According to GGA-PBEsol, α-Bi2O3 (+2% uniaxial strain along [100]) has an electron effective mass m* of 0.80 m₀.
At the DFT-LDA level, MnCoCdSi (space group P4mm) shows a magnetic moment of 0.6 μB/atom.
At the EAM (force field) level, PtNi4 (space group Immm) shows a volume of 11 A^3/atom.
According to GGA-PBEsol, Fe2NiSn (space group P4/mmm) has a single-crystal elastic constant C12 of 201.5 GPa, a single-crystal elastic constant C13 of 113.0 GPa, a single-crystal elastic constant C33 of 237.2 GPa, a single-crystal elastic constant C44 of 79.67 GPa, a largest atomic spin magnetic moment of 2.353 Bohr magnetons and a polycrystalline Poisson's ratio ν (Hill average) of 0.365.
At the SCAN+rVV10 level, AsF3O4Sn3 (space group R3) (remark: doubtful: it includes the strain energy of another functional's geometry) shows a formation enthalpy of -1.8 eV/atom.
According to GGA-PBEsol, Ru2BC3 (space group Fmm2) has a calculated band gap of 0.0 eV.
At the GGA-PBEsol level, BaP4Re4Y (space group P4/mmm) (at 3 GPa) shows a density of states within about 0.2 eV of the Fermi energy of 0.564 states/eV per atom, a Hill shear modulus of 60.25 GPa, a Hill-averaged Young's modulus of 156.5 GPa, a single-crystal elastic constant C11 of 292.1 GPa, a single-crystal elastic constant C12 of 68.62 GPa and a single-crystal elastic constant C13 of 87.59 GPa.
According to WC, TaNb2 (space group Fd-3m) has a volume of 18 A^3/atom.
According to PET-OMat-S (machine-learned potential), ordered Rb1.5Na0.5S (space group P-4m2) has a formation enthalpy of -1.0 eV/atom.
At the r²SCAN level, Zr4PSe5 (space group C2/m) (+1.6% biaxial strain in the (001) plane) shows a first-shell Se bond distance (max.) of 2.832 Å and an out-of-plane strain normal to (001) of -0.934 %.
At the rVV10 level, C6Cl4Te6Ru2 (space group C2/m) (at 2 GPa) (remark: doubtful) shows an electron effective mass m* of 0.68 m₀.
At the evGW@r²SCAN level, Pb7SnTe8 (space group Fm-3m) shows a calculated band gap of 0.6 eV.
According to SevenNet-0 (machine-learned potential), AgCu2InNi2 (space group P3m1) has a volume of 14 A^3/atom.
According to r²SCAN+rVV10, Mg3SnSe2Te2 (space group R3m) (-1.2% biaxial strain in the (11-20) plane) has a calculated minimum direct energy gap of 1.566 eV.
At the HSE level, PbHgS2 (space group P4/mmm) shows a density of states within about 0.2 eV of the Fermi energy of 0.228 states/eV per atom.
At the GGA-PBEsol level, Ba2BiCu4Sn3 (space group P-4m2) (-1% biaxial strain in the (100) plane) shows a strain energy of 1.561 meV/atom and an average in-plane normal stress (+ tensile, − compressive) of -1.046 GPa.